Calculated properties

- a Si dangling bond (backed by two C and one N) near the interface of nitrided SiO2 on 4H-SiC(11-20), 0.6 Å into the 4H-SiC from interface 1, total charge 0, reaction: Si• + H2O → Si-OH + H: r2SCAN+rVV10 (remark: one path at one site in one model; the bonds that change differ from those named; the reactants have a lower arrangement; not checked against measurements) energy of the initial state relative to the neutral dangling bond alone and H2O in the gas -0.35 eV